First-principles data

Calculations on Ga on Si's site next to Ga on Si's site in 4H-SiC (P63mc) (in its lowest form at each charge) with r2SCAN (remark: the spin is unsure; not checked against measurements) yield an algebraically smallest eigenvalue of Pij, the elastic dipole tensor, in the 0 charge state (positive if the crystal expands) of -0.8 eV, an intermediate eigenvalue of the elastic dipole tensor in charge state 0 (positive for lattice expansion) of 17.4 eV and a largest principal value of the elastic dipole tensor in charge state 0 (positive for lattice expansion) of 18.1 eV.
With HSE06, we obtain for the iron–silicon complex (Fe_Ga–Si_Ga) in monoclinic gallium sesquioxide (in its lowest form at each charge) (remark: the pair may not be bound; the supercell may bias an open shell's anisotropy; not checked against measurements) an algebraically smallest eigenvalue of Pij, the elastic dipole tensor, in the +2 charge state with EF at the valence-band edge (positive if the crystal expands) of -8.4 eV, a P2 (principal elastic dipole components ordered P1 ≤ P2 ≤ P3, positive = expansive), q = +2, EF = E_VBM of -6.9 eV and a maximum eigenvalue of the elastic dipole tensor Pij for q = +2 and EF = E_VBM (positive = expansive) of -2.0 eV.